Computed values

| Crystal | Case | Theory | Remark | Arrhenius activation energy of the reaction from the adsorbed state at 250 °C [eV] | lg(A/s⁻¹) for the forward reaction of the adsorbed reactant, T = 250 °C | lg(k/s⁻¹) for the reaction starting from the adsorbed state, 250 °C | log10 of the backward rate constant (s⁻¹) at 250 °C | EA (Arrhenius) for volatile product desorption at 250 °C [eV] | log₁₀ of the Arrhenius prefactor for desorption of the gaseous reaction product, in s⁻¹, at 250 °C |
|---|---|---|---|---|---|---|---|---|---|
| methyl-terminated amorphous SiO2 with residual OH (2.8 Si-CH3 and 1.4 OH per nm²), a model of SiOCH | reaction [C4H9O3P]H* + Ru(EtCp)2 → [C4H9O3P]Ru(EtCp)* + EtCpH (Ru(EtCp)2 = bis(ethylcyclopentadienyl)ruthenium) at a full inhibitor layer of butylphosphonic acid (bound by BuPO3H2 + OH* → PC4H10O3* + H2O; 0.7 per nm²), 1.45 nm² surface unit cell, gas-phase pressure of 10 Pa | transition-state theory on r²SCAN+rVV10 | not checked against measurements; one patch of a glass that a learned potential made; the slab may have a lower form; with estimated vibrations | 1.95 | 13.2 | -5.6 | 5.3 | 1.26 | 19.2 |